DFT results

Compound  Space group  Case  Method  Result  experiment
B-type CoSi₂/Si (doping 3 × 10²⁰ cm⁻³)  -  -  PBEsol  work of separation W_sep 3.16 J m-2; Fermi-level depth (in the slab's own bands) 0.00 eV  -
hexagonal Al₆AcLa  P6̄m2  hydrogen interstitial  r2SCAN  binding energy (BE) of one additional H atom 0.14 eV; relaxation volume of one H interstitial -0.9 Å3; M_tot(host cell + one H atom) − M_tot(host cell) 0.00 μ_B  -
1T-TiSe₂  P3̄m1  -  rev-vdW-DF2  formation energy -1.1 eV atom⁻¹  -
orthorhombic TlBO₃  Pnma  -  HSE06  calculated minimum direct energy gap 1.33 eV  -
Sn in Al22Ga26N48 at −2% strain  -  -  HSE (32% exact exchange)  formation energy relative to the unstrained binary compounds 56 meV per cation  -
trigonal AlNdTeO₆  P312  -  PBEsol  formation energy -2.4 eV atom⁻¹  -
SiC: 4H-SiC with 2 N and 1 H added, and 3 C removed, in charge state +1, structure 554d36  -  -  r2SCAN  energy relative to the initial configuration -2.65 eV  -
hexagonal Ga₂U  P6/mmm  -  r2SCAN  ρ_calc 9.82 g/cc; cohesion energy 4.10 eV atom⁻¹; D(E_F) 0.637 per eV per atom  density 10.3 g/cm³ (AlB2 type, 298 K, X-ray density, X-ray diffraction)